First-principles data

Calculations on a neutral Y interstitial in CaY3Ag4 [P4/mmm] (32-atom cell) with TM yield a density of states within about 0.4 eV of the Fermi level of 0.748 states/eV per atom.

With optPBE-vdW, we obtain for a neutral silicon self-interstitial (Si_i) in Y2Ru3RhSi4 [#115] (30-site supercell) a density of states within about 0.4 eV of the Fermi level of 0.434 states/eV per atom.

Calculations on a zinc substitutional on silicon (Zn_Si) (next to 1 Ir, 1 Si and 7 Y) in Y2IrSi2 [#12] (substituted fraction x = 1/12) with r2SCAN+rVV10 (remark: doubtful: the average over energy may be far from the value at the Fermi level itself, and can even change the other way) yield a density of states within about 0.4 eV of the Fermi level of 0.535 states/eV per atom.

Calculations on a zinc substitutional on copper (Zn_Cu) in Ti2Pt2NiCuAl2 [#115] (substituted fraction x = 1/4) with r2SCAN+rVV10 yield a density of states within about 0.4 eV of the Fermi level of 0.544 states/eV per atom.

Calculations on a neutral N interstitial in LaScGa6 [P4/mmm] (32-atom cell) with DFT-PBEsol yield a density of states within about 0.4 eV of the Fermi level of 0.434 states/eV per atom.

With DFT-r2SCAN, we obtain for Zr substituting for W in WAlO4 [Cmmm] (1 in 4) (remark: doubtful: the cells may differ in a second way, such as a distortion that only some of them made, so their differences needn't come from the stated change) a density of states within about 0.4 eV of the Fermi level of 0.004 states/eV per atom.

With rVV10, we obtain for a neutral Te-on-W antisite (site 1 of 2) in W2TiMoTe8 [Pmm2] (24-atom cell) a density of states within about 0.4 eV of the Fermi level of 0.636 states/eV per atom.

With DFT-PBEsol, we obtain for Al substituting for Si (4-fold site) in Sr2Zn4GeSi3 [P-4m2] (1 in 12) (remark: doubtful) a density of states within about 0.4 eV of the Fermi level of 0.193 states/eV per atom.